fluorinated (1̄11) surface of monoclinic HfO₂ with 18.3 F atoms per nm², surface F atom (bonded to Hf, and to Mo of the adsorbate; 0.6 Å below the adsorbate-free surface's top heavy atom) beside intact adsorbed MoO2Cl2, adsorbate coverage of 0.76 per nm²
functional: PBEsol ΔSCF on r2SCAN+rVV10 geometries
remark: its lab check passed, but had no case like this; the surface is metastable, as it has a lower form; a bond of the surface opens
F 1s core ionization energy (relative to the vacuum level of the surface with no adsorbate, calibrated using one experimental peak): 691.70 eV

HCl(ads) on Si-terminated t-MoSi₂(112) with preadsorbed Si (4.8 nm⁻²), simulation cell of 1.24 nm² in the surface plane
functional: rev-vdW-DF2
remark: this method missed its lab check on clean surfaces
adsorption energy ΔE_ads (exothermic negative): -0.35 eV
ΔΔE_ads vs. clean surface (positive = weaker binding): -0.08 eV

amorphous SiO₂ with 4.1 Si-CH₃ groups/nm², surface O atom (bonded to 2 Si, and to Hf of the adsorbate; 1.5 Å below the adsorbate-free surface's top heavy atom; one of 2 alike) beside intact adsorbed HfCl4, adsorbate coverage of 0.69 per nm²
functional: r2SCAN ΔSCF on r2SCAN+rVV10 geometries
remark: its lab check passed, but had no case like this; one small patch, and a learned potential made the glass; at best metastable, as a reacted form is lower
O 1s core ionization energy (relative to the vacuum level of the surface with no adsorbate, calibrated using one experimental peak): 537.83 eV
O 1s CLS relative to the substrate component: 0.49 eV
initial-state contribution to the O 1s core-level shift relative to the substrate peak: 0.63 eV
final-state (screening) contribution to the O 1s binding energy shift from the substrate line: -0.14 eV

amorphous In-Ga-Zn oxide (In:Ga:Zn = 5:1:3), O atom (bonded to 1 In, 1 Ga and 2 Zn; 2.81 Å from the defect) at interstitial H (charge -1; as H on metal; nearest metals Zn at 1.7 Å, In at 1.8 Å, Zn at 2.6 Å, Zn at 3.1 Å and Ga at 3.2 Å)
functional: r2SCAN
remark: not checked against measurements; a learned potential made the glass; usually not the lowest form at this charge; without the cell's charged background, about 0.2 eV higher per unit of positive charge; with the core hole its sign may differ
initial-state O 1s core-level shift (CLS) from the mean O binding energy in the defect-free film: -0.13 eV
change in the atom's initial-state O 1s binding energy on introducing the defect: 0.09 eV

clean Si-Co-Si trilayer-terminated CoSi₂(111) with adsorbed H₂O, adsorbed without dissociation, 0.91/nm²
functional: rev-vdW-DF2
remark: not checked against measurements
adsorbate binding energy Eb (more negative = stronger binding): -0.36 eV

underdense amorphous InGaZnO₄ of density 5.53 g/cm³, In atom (bonded to 5 O at 2.07 to 2.20 Å), melt-quench model no. 8, without defects
functional: HSE06 on r2SCAN geometries
remark: such values missed their lab check, which had only other elements; a learned potential made the glass
C_Q(¹¹⁵In): 51 MHz

bare Ru(0001) slab, surface Ru atom (bonded to H and 9 Ru; level with the adsorbate-free surface's top heavy atom; one of 2 alike) beside reacted SiH(NMe2)3 (split into C6H18N3Si (on Ru) and H (on Ru)), adsorbate coverage of 0.99 per nm²
functional: PBEsol ΔSCF on r2SCAN+rVV10 geometries
remark: its lab check passed, but had no case like this; other products may be lower
BE(Ru 3d5/2) relative to the Fermi edge with single-line experimental calibration: 279.64 eV
Ru 3d5/2 CLS relative to the substrate component: -0.36 eV

surface dissociation step RhCl₃* + * → RhCl₂* + Cl* on Al/Rh-terminated RhAl(110)
functional: optB88-vdW//rev-vdW-DF2
remark: the same calculation in rev-vdW-DF2 missed its lab check; it probably has a faster way to split
forward barrier Ea,fwd, referenced to the adsorbed reactant: 0.06 eV
apparent activation energy relative to the gas-phase reactant: -4.54 eV

the aqueous equilibrium [MoO2(HPO4)(OH)(H2O)2]⁻ ⇌ [MoO2(PO4)(OH)(H2O)]²⁻ + H2O + H⁺, ligand, in any protonation state: phosphate
functional: PBE0-D3(BJ)/SMD//B3LYP-D4 with no outer waters and a literature proton hydration energy
remark: the same calculation in ωB97M-V/SMD missed its lab check; the method's mean absolute error on like measurements is 4.1 log units
acid dissociation constant (pKa) at 25 °C: 5.7

surface reaction NH₃_ads + O_ads → NH₂_ads + OH_ads on Ru/Si-terminated CsCl-structure RuSi(110)
functional: harmonic transition-state theory on RPBE//rev-vdW-DF2
log10 of the forward rate constant in s⁻¹ at 200 °C, per site at unit coverages: 4.8
log10 of the forward rate constant in s⁻¹ at 300 °C, per site at unit coverages: 6.0
log10 of the forward rate constant in s⁻¹ at 400 °C, per site at unit coverages: 6.9
log10 of the reverse rate constant in s⁻¹ at 300 °C, per site at unit coverages: 8.5

β-Si3N4 (P63/m), B on Si's site next to P on Si's site, charge +1, spin 1/2, about C1 symmetry, nucleus: N with 3 Si at 1.74 to 1.75 Å, 2.77 Å from the atom with the most spin
functional: PBEsol on HSE06 geometries
isotropic ¹⁴N hfcc: 5.42 MHz
¹⁴N anisotropic hyperfine constant b (A∥ = a + 2b): 5.75 MHz
quadrupolar coupling constant CQ for nitrogen-14: -1.27 MHz
Voronoi spin population of the atom: 0.109 electrons

amorphous In-Ga-Zn oxide (In:Ga:Zn = 2:1:2), O atom (bonded to 3 In at 2.12 to 2.18 Å), defect-free, quenched sample 1
functional: r2SCAN with semicore states
remark: such values missed their lab check; a learned potential made the glass
¹⁷O NMR quadrupolar coupling parameter C_Q: 5.07 MHz